Simulation summary

a learned potential (on structures that it relaxed and DFT didn't) gives NaLaO2 in I41/amd (ion: Na, by: vacancy, directions: 1) an activation energy for Na vacancy hopping (machine-learned force field) of 0.58 eV.

a learned potential (on structures that it relaxed and DFT didn't) gives anticotunnite Na₂S (ion: Na, by: vacancy, directions: 1) an activation energy for Na vacancy hopping (machine-learned force field) of 0.14 eV.

the learned potential PET-MAD (on structures that it relaxed and DFT didn't) predicts that tetragonal RbNaO in P4/nmm (ion: Na, by: vacancy) has an activation energy for Na vacancy hopping (machine-learned force field) of 0.40 eV.

a learned potential (on structures that it relaxed and DFT didn't) predicts that monoclinic NaYCl₄ in P2/m (ion: Na, by: vacancy, directions: 1) has an activation energy for Na vacancy hopping (machine-learned force field) of 0.40 eV.